Computed values

SiSn (space group #69), (001) surface, H-capped slab of thickness 11.0 Å / SevenNet-0 (machine-learned potential) / surface energy relative to the bulk and H2 molecules: 0.893 J/m²
Ge5Si (space group #11), (001) surface, H-capped slab of thickness 9.7 Å / GGA-PBEsol / surface energy relative to the bulk and H2 molecules: 0.218 J/m²
Ge3Si2C (space group I-4m2), (100) surface, 3.7 Å film, hydrogen-capped / GGA-PBEsol / surface energy relative to the bulk and H2 molecules: -0.095 J/m²
GeSi5 (space group #11), (001) surface, H-capped slab of thickness 9.5 Å / PET-OMat-S (machine-learned potential) / surface energy relative to the bulk and H2 molecules: 0.069 J/m²
SnGe3 (space group #25), (110) surface, H-capped slab of thickness 10.6 Å / r2SCAN+SOC (remark: doubtful: it includes the strain energy of another functional's geometry) / surface energy relative to the bulk and H2 molecules: 0.443 J/m²
Sn2GeSi (space group #11), (010) surface, H-capped slab of thickness 4.3 Å / SevenNet-0+D3(BJ) (machine-learned potential) / surface energy relative to the bulk and H2 molecules: 0.314 J/m²
SnGe2 (space group #74), (110) surface, H-capped slab of thickness 11.9 Å / GGA-PBEsol / surface energy relative to the bulk and H2 molecules: 0.371 J/m²
elemental silicon, (311) surface, H-capped slab of thickness 13.1 Å / GGA-PBEsol / surface energy relative to the bulk and H2 molecules: 0.390 J/m²